Simulation summary

Formula  Symmetry  System  Theory  Remark  Result
OH-terminated α-cristobalite SiO2(101) (single silanols, 4.9 nm⁻²)  -  ordered monolayer of the silanetriol C11H27NO3Si (O-H* + R-Si(OH)3 → O-Si(OH)2R* + H2O, R = 11-aminoundecyl), coverage 2.45 molecules nm⁻², 1 per surface cell  rev-vdW-DF2  not checked against measurements; the silanes aren't cross-linked  per-molecule reaction energy ΔEr (from the uncoated surface and gaseous reactant, ΔEr < 0 favorable) -1.66 eV; reaction energy per unit area relative to the uncoated surface and gas-phase molecules (negative = favorable) -4.1 eV/nm²
gaseous MePO3H2  -  name: methylphosphonic acid  ωB97M-V//ωB97X-D3(BJ)  -  O 2p character of the vertically ionized orbital 82 %; C 2p character of the vertically ionized orbital 10 %; r.m.s. radius of the orbital that loses an electron on vertical ionisation 1.4 Å
gas-phase ion-pair formation e⁻ + Mg(NMe2)2 → Mg(NMe2)⁺ + NMe2⁻ + e⁻  -  -  PBE0-D3(BJ)//ωB97X-D3(BJ)  not checked against measurements; a ground state's spin is unsure  thermochemical reaction threshold ΔE(0 K) 9.01 eV
adsorbed RuO2 on Ru(10-11)  -  -  r2SCAN+rVV10//rev-vdW-DF2  the same calculation in rev-vdW-DF2 missed its lab check  energy of adsorption (negative = exothermic) -6.80 eV; formation energy referenced to solid Ru and gas-phase H2O and H2 -0.30 eV
tetragonal (P42/nmc) HfO2:Er with Er at a cation-site fraction of 6.25% and compensating V_O at an O-site fraction of 1.56%  -  polar-phase (111) in-plane lattice, ε∥ = +2%, this phase in its lowest-energy epitaxial orientation, single quasirandom Hf30Er2O63 supercell  PBEsol  not checked against measurements; the tetragonal cell is distorted, and is tetragonal only on average  orientationally averaged ε∞ 5.05
pair of neutral As and Ag atoms in vacuum  -  lowest-energy state found, with respect to the isolated atoms  scalar-relativistic Hartree-Fock  not checked against measurements  V(r = 0.8 Å) 453.2 eV; V(r = 0.9 Å) 287.0 eV; V(r = 1 Å) 178.8 eV; V(r = 1.1 Å) 111.0 eV; V(r = 1.2 Å) 69.95 eV; V(r = 1.3 Å) 44.83 eV
InMe3 adsorbed on bare monoclinic ZrO2(-111)  -  adsorbed as the whole molecule, 0.75 per square nanometre  ωB97M-V//r2SCAN+rVV10  not checked against measurements  adsorption energy, defined as E(adsorbate/surface) − E(surface) − E(free adsorbate) -1.55 eV
pair of neutral H and Sn atoms in vacuum  -  lowest-energy electronic solution found, head-on encounter, energy as ECM  scalar-relativistic r2SCAN  not checked against measurements  distance of closest approach at 1000 eV 0.2016 Å; distance of closest approach at 3000 eV 0.1079 Å
Si2N2O  Cmc21  vacancy of Si, net spin 0 μB at charge 0 and 1 μB at charge -1, in a metastable form at charge 0  r²SCAN  a lower electronic state was found; one charge is never the lowest (negative U); such values missed their lab check  full width at half maximum of the emission band at 0 K for electron capture at charge 0 0.43 eV
gaseous RuOBr2⁻  -  doublet, anion of: dibromooxoruthenium  ωB97X-D3(BJ)  -  d(Ru–O) 1.637 Å; Ru(center)–Br(ligand) distance 2.424 Å; θ_Br-Ru-Br 118 °; Br–Ru–O angle 121 °
unsupported 6-cation-layer (110) slab cleaved from ferroelectric o-HfO2 (Pca21)  -  polar axis along c, clean surfaces  r2SCAN+rVV10  not checked against measurements; the k-mesh can miss a band edge  IP (average of both sides) 5.89 eV; electron affinity averaged over both surfaces 1.63 eV; computed VBM–CBM gap (counting any surface states) 4.26 eV
the gas-phase dissociation CH2Cl⁺ → CH2 + Cl⁺  -  -  ωB97M-V//ωB97X-D3(BJ)  not checked against measurements  energy change on dissociation at 0 K 8.42 eV
4H-SiC(0001):F (1 F per top Si)  -  etch step (*C)3SiF + H(g) → (*C)2SiHF + *C• (H• breaking the Si-C back bond, from the Si side), in-plane cell area of 0.98 nm²  HSE06-D3(BJ)//r2SCAN+rVV10 with a ωB97M-V cluster correction  not checked against measurements; on the hexagonally stacked one of this polytype's two terraces  adsorption energy ΔE_ads of the unreacted species (more negative = more strongly bound) -0.01 eV; energy of reaction (infinitely separated reactants to product) 0.98 eV
loss of one F atom from adsorbed SiH3F to the Ir(211) surface, leaving SiH3* and F*  -  -  RPBE//rev-vdW-DF2  the path may rise further; it probably has a faster way to split; only an estimate, as no saddle converged; a reactant or product has no intact minimum; further bonds break past the saddle; the reactant is unbound in this method, so this means little  barrier height from the adsorbed reactant to the transition state 0.27 eV
Rh(111) (clean surface)  -  Cl atom (bonded to 3 Rh of the surface) of reacted WCl6 (split into Cl5W (on Rh) and Cl (on Rh)), adsorbed at a surface density of 1.01 × 10¹⁴ per cm²  r2SCAN ΔSCF on r2SCAN+rVV10 geometries  not checked against measurements; other products may be lower  Cl 2p3/2 BE shift (after adding the work function of the surface without adsorbates, reference: Cl attached to W in WCl6 vapor) -2.02 eV; initial-state contribution to the chlorine 2p3/2 chemical shift from chlorine bonded to tungsten in WCl6 vapour, corrected by adding the adsorbate-free substrate's work function 0.50 eV; Cl 2p3/2 final-state shift (screening part only) vs. W-bonded Cl in WCl6(g), after adding the adsorbate-free surface work function -2.52 eV
bare Mo(110)  -  O atom (in CO; bonded to C, and to Mo of the surface) of reacted CO2 (split into O (on Mo) and CO (on Mo)), coverage 0.89 per nm²  PBEsol ΔSCF on r2SCAN+rVV10 geometries  not checked against measurements; other products may be lower  O 1s BE shift (after adding the work function of the surface without adsorbates, reference: O attached to C in CO2 vapor) -5.52 eV